DFT results

According to GGA-PBE, CoAs (#62) has a net magnetic moment of 0.13 μB per atom.

At the HSE level, BaAg₂PbS₃ (#10) shows a formation energy of -0.88 eV per atom.

According to r2SCAN+U+rVV10, Cs₂MnBr₄ (#36) (remark: the magnetic order is undecided) has a largest atomic moment of 4.38 μB, a magnetisation of 0.20 T and a lead of parallel spins over the best other order of 0.0 meV per magnetic atom.

At the HSE level, Rb₂S₂ (#189) shows a theoretical band gap of 2.67 eV.

At the r²SCAN level, SrCuBS₃ (#12) shows an energy above competing phases of 56 meV/atom.

According to r2SCAN+rVV10, NaCrBr₃ (#161) has a density of 4.05 g/cm³, a cohesive energy of 3.13 eV/atom and a states at Fermi level of 0.15 per eV per atom.

At the GGA-PBE level, Hg2SiTe4 (I41/a) shows a density of 2.56 g/cm³, an energy above competing phases of 62 meV/atom and a cohesive energy of 2.14 eV/atom.

According to GGA-PBE, SmTaON₂ (#62) has a density of 9.70 g/cm³ and an energy above competing phases of 14 meV/atom.